Computed values

| Crystal | Space group | System | Theory | Remark | Result |
|---|---|---|---|---|---|
| Pt<sub>2</sub>IBr<sub>3</sub> | P1 | - | r2SCAN+SOC | doubtful | m<sub>h</sub>* (harmonic average over directions) 3.026 mₑ |
| Au<sub>4</sub>H<sub>4</sub>SeS<sub>3</sub> | Cm | biaxial ε<sub>∥</sub> = -2.4%, (100) plane | rVV10 | without LO-TO splitting | highest phonon wavenumber at q = 0 (without LO–TO splitting) 2421 cm^-1 |
| Pd<sub>6</sub>MgSr | P4/mmm | - | SCAN | - | DOS within ~0.2 eV of E<sub>F</sub> 0.852 states/eV per atom |
| Mn2AlGe | I4mm | -1% uniaxial strain along [110] | r2SCAN+rVV10 | - | average Fermi velocity 2.150 10⁵ m/s; energy difference ΔE with respect to the unstrained lattice 1.097 meV/atom; σ (uniaxial, tension positive) -2.671 GPa |
| GaAuSSe | P6<sub>3</sub>mc | - | r2SCAN+D3(BJ)-ATM | - | E<sub>form</sub> -0.14 eV/atom |
| ZnCo<sub>2</sub>V | P4/mmm | [110], [001] shear strain component = +3% | r2SCAN | - | DOS within ~0.2 eV of E<sub>F</sub> 1.050 states/eV per atom; average Fermi velocity 1.816 10⁵ m/s; energy difference ΔE with respect to the unstrained lattice 2.893 meV/atom; shear stress τ 2.732 GPa |
| La2YScO6 | P1 | - | r2SCAN | without LO-TO splitting | highest phonon wavenumber at q = 0 (without LO–TO splitting) 592 cm^-1 |
| AlGaTi<sub>4</sub>N<sub>2</sub> | P-6m2 | - | PBEsol | - | bulk modulus B<sub>0</sub> 169 GPa |
| RhRuCaP<sub>2</sub> | I-4m2 | - | r2SCAN-L | - | DOS within ~0.2 eV of E<sub>F</sub> 0.398 states/eV per atom |
| CuIrMg<sub>4</sub> | I422 | - | LDA | - | E<sub>form</sub> -0.26 eV/atom |
| WLi<sub>3</sub>O<sub>3</sub>F<sub>3</sub> | R3 | - | r2SCAN | - | crystallographic density D<sub>x</sub> 5.025 g/cc; average nearest-neighbor distance 1.905 Å; a 5.052 Å; lattice parameter c 13.89 Å; Li–neighbour distance averaged over the 6 closest atoms 2.083 Å |
| Mg<sub>2</sub>SiTe<sub>4</sub> | I-42m | - | SevenNet-0 (machine-learned potential) | doubtful: it relaxed to a cell whose proportions differ from the given one's by over 8% | E<sub>form</sub> -0.51 eV/atom |